DFT results

Formula & Symmetry & System & Functional & Remark & Surface energy per unit area [J/m2] & experiment \\
\hline
orthorhombic La$_{2}$MgO$_{4}$ (lanthanum magnesium oxide) & Cmce, no. 64 & (111) facet, terminated by O over La, La, O and O & r2SCAN meta-GGA & - & 1.20 & - \\
monoclinic SrSiS$_{3}$ & C2/m, no. 12 & (001) facet, terminated by SrS$_{3}$ over 2 Si & r2SCAN meta-GGA & - & 0.24 & - \\
orthorhombic Y$_{2}$Se$_{3}$ (yttrium selenide) & Fddd, no. 70 & (010) facet, terminated by Y$_{2}$Se$_{3}$ over Y$_{2}$Se$_{3}$ & r2SCAN+rVV10 & - & 0.61 & - \\
monoclinic Nb$_{2}$PdS$_{6}$ (niobium palladium sulfide) & C2/m, no. 12 & (40$\bar{1}$) facet, terminated by S over S, Nb, S and Pd & r2SCAN+rVV10 & - & 0.34 & - \\
monoclinic SmCs$_{3}$P$_{2}$S$_{8}$ & P2$_{1}$/c, no. 14 & (001) facet, terminated by Cs over S & r2SCAN+rVV10 & - & 0.22 & - \\
trigonal BaCaMgF$_{6}$ (barium calcium magnesium fluoride) & P$\bar{3}$1c, no. 163 & (10$\bar{1}$2) facet, terminated by F over 2 F & r2SCAN meta-GGA & - & 0.49 & - \\
monoclinic HfZr$_{5}$N$_{5}$ (hafnium zirconium nitride) & C2/m, no. 12 & (001) facet, terminated by a half-occupied layer of Zr over ZrN & r2SCAN meta-GGA & - & 2.25 & - \\
orthorhombic intermetallic AuSn$_{2}$ & Pbca, no. 61 & (100) facet, terminated by Au over Sn & r2SCAN meta-GGA & - & 0.81 & - \\
erniggliite (SnTl$_{2}$As$_{2}$S$_{6}$) & - & (10$\bar{1}$1) facet, terminated by S over Tl & r2SCAN+rVV10 & - & 0.42 & - \\
tetragonal intermetallic Y$_{4}$ScRh$_{5}$ & P4/mmm, no. 123 & (110) facet, terminated by Y$_{4}$ScRh$_{5}$ over Y$_{4}$ScRh$_{5}$ & r2SCAN meta-GGA & - & 1.42 & - \\
A15 W & - & (100) facet, terminated by a half-occupied layer of W over 3 W & r2SCAN meta-GGA & - & 3.65 & W (Im-3m): mean surface energy = 2.8 J/m² (solid-vapor surface) \\
tetragonal Sc$_{4}$In$_{2}$O (scandium indium oxide) & I4/mmm, no. 139 & (001) facet, terminated by Sc over In & r2SCAN meta-GGA & - & 0.77 & - \\
cubic Sr$_{3}$BiN (strontium bismuth nitride) & Pm$\bar{3}$m, no. 221 & (110) facet, terminated by a half-occupied layer of Sr over SrBiN & r2SCAN+rVV10 & The ionisation energy lies outside the usual range, so it may be wrong & 0.88 & - \\
orthorhombic SrNiGe$_{2}$ (strontium nickel germanide) & Cmcm, no. 63 & (010) facet, terminated by Ge over Sr & r2SCAN meta-GGA & - & 1.15 & - \\
langasite-type Zn$_{3}$La$_{3}$Ge$_{2}$SbO$_{14}$ & - & (10$\bar{1}$0) facet, terminated by O over La & r2SCAN meta-GGA & - & 0.83 & - \\
monoclinic MgP$_{4}$ (magnesium phosphide) & P2$_{1}$/c, no. 14 & (001) facet, terminated by a half-occupied layer of Mg over P & r2SCAN meta-GGA & - & 1.06 & - \\
orthorhombic Ca$_{5}$Ga$_{2}$N$_{4}$ (calcium gallium nitride) & Cmce, no. 64 & (100) facet, terminated by Ca$_{5}$Ga$_{2}$N$_{4}$ over Ca$_{5}$Ga$_{2}$N$_{4}$ & r2SCAN meta-GGA & - & 0.65 & - \\
ZrGa2-type Al$_{2}$Ti & - & (131) facet, terminated by Al2Ti over Al2Ti & r2SCAN meta-GGA & - & 1.62 & - \\
monoclinic RhSi (rhodium silicide) & P2$_{1}$/c, no. 14 & (001) facet, terminated by Rh over Si & r2SCAN meta-GGA & - & 1.65 & - \\
orthorhombic FeAs$_{2}$ (iron arsenide) & Pnnm, no. 58 & (110) facet, terminated by As over As and 2 Fe & r2SCAN meta-GGA & - & 1.65 & - \\
eta-Ti$_{3}$N$_{2}$ & - & (01$\bar{1}$5) facet, terminated by Ti over N & r2SCAN meta-GGA & - & 1.78 & - \\
orthorhombic CsAgBr$_{2}$ (cesium silver bromide) & Cmcm, no. 63 & (001) facet, terminated by CsAgBr$_{2}$ over CsAgBr$_{2}$ & r2SCAN+rVV10 & - & 0.24 & - \\
tetragonal intermetallic Ti$_{5}$NbBi$_{2}$ & P$\bar{4}$m2, no. 115 & (001) facet, terminated by a half-occupied layer of Ti over Bi & r2SCAN meta-GGA & - & 1.41 & - \\
La6NiGa2 & P-62m & (10-10) surface, ending in La over Ga & r2SCAN meta-GGA & - & 0.86 & - \\
spinel Sc$_{2}$MnSe$_{4}$ & - & (110) facet, terminated by a half-occupied layer of Sc over Se & r2SCAN meta-GGA & - & 0.87 & - \\
monoclinic Mg$_{4}$NiO$_{5}$ (magnesium nickel oxide) & C2/m, no. 12 & (101) facet, terminated by Mg$_{4}$NiO$_{5}$ over Mg$_{4}$NiO$_{5}$ & r2SCAN+U & - & 1.11 & - \\
orthorhombic Rb$_{2}$RuO$_{4}$ (rubidium ruthenium oxide) & Pnma, no. 62 & (001) facet, terminated by Rb over 2 O & r2SCAN meta-GGA & - & 0.23 & - \\
tetragonal Bi$_{2}$HoO$_{4}$Cl & P4/mmm, no. 123 & (102) facet, terminated by O over O and Bi & r2SCAN meta-GGA & - & 0.61 & - \\
monoclinic Rb$_{2}$ZnBr$_{4}$ (rubidium zinc bromide) & P2$_{1}$/c, no. 14 & (001) facet, terminated by Br over Rb & r2SCAN+rVV10 & - & 0.17 & - \\
La2SnO5 & Pnma & (100) surface, ending in 2 O over LaSnO & r2SCAN meta-GGA & - & 1.14 & - \\
orthorhombic KAsO$_{3}$ & P2$_{1}$2$_{1}$2$_{1}$, no. 19 & (011) facet, terminated by KO over KO and O & r2SCAN meta-GGA & - & 0.29 & - \\
monoclinic BaRh$_{2}$Si$_{9}$ (barium rhodium silicide) & C2/c, no. 15 & (001) facet, terminated by Si over 2 Si & r2SCAN meta-GGA & - & 1.27 & - \\